DFT results

HfCd (No. 129), with the lattice vectors of HfAg by SevenNet-l3i5 (machine-learned potential) => C11 137.7 GPa, C12 139.4 GPa, C13 147.5 GPa, C33 169.0 GPa, C44 67.58 GPa